DFT results

CsCl-type GdCu by PBE (remark: doubtful) => electronic density of states near the Fermi level (within about 0.2 eV) 0.884 states/eV per atom, spin polarization near the Fermi level -1.32 %
RhCuAl4 in P4/mmm by PBEsol => electronic density of states near the Fermi level (within about 0.2 eV) 0.454 states/eV per atom
ZrScInC in P-6m2, (10-10) biaxial strain, ε = -1% by PBEsol => electronic density of states near the Fermi level (within about 0.2 eV) 0.605 states/eV per atom, E_strained − E_unstrained 2.711 meV atom⁻¹, average in-plane stress (σxx + σyy)/2 (tensile > 0) -2.395 GPa
AgInSn in Cm, +2% biaxial strain in the (010) plane by revPBE => electronic density of states near the Fermi level (within about 0.2 eV) 0.456 states/eV per atom
MgZr2As3Cl in P4/mmm by LDA (VWN) => electronic density of states near the Fermi level (within about 0.2 eV) 0.309 states/eV per atom
TaMoO4 in Pm by LDA => electronic density of states near the Fermi level (within about 0.2 eV) 0.312 states/eV per atom
KSnH3 in Pm-3m by PBEsol (remark: doubtful) => electronic density of states near the Fermi level (within about 0.2 eV) 0.127 states/eV per atom
WMn3Zn4 in P4/mmm by PBE => electronic density of states near the Fermi level (within about 0.2 eV) 0.526 states/eV per atom, spin polarization near the Fermi level -11.05 %, highest spin moment of any atom 3.117 μB